At the DFT (r2SCAN) level, PKU-5 (Al4B6O15) (at 300 K) shows a median heat-carrier MFP of 78 nm, a median group velocity of heat-carrying phonons of 4.8 km/s and a median τph (heat carriers) of 14 ps.
At the PBEsol+SOC level, Ir4SiP (P4/mmm) shows a Tc using a Morel–Anderson pseudopotential μ* of 0.10 of 0.75 K and a Tc using a Morel–Anderson pseudopotential μ* of 0.16 of 0.11 K.